DFT results

compound & space group & case & method & net spin moment change of the simulation cell after inserting one zinc atom [μ_B] \\
\hline
Ga2SiTe & I-42d & interstitial Zn & r2SCAN+rVV10 & 0.00 \\